First-principles data

Within revPBE, corundum-type vanadium trioxide is found to have a spin moment at the V site of 1.22 Bohr magnetons. When it is measured, the ordered moment is 1.2 μB (for V).

A15 vanadium-gallium was studied in RPBE, where its spin moment at the V site equals 0.26 Bohr magnetons.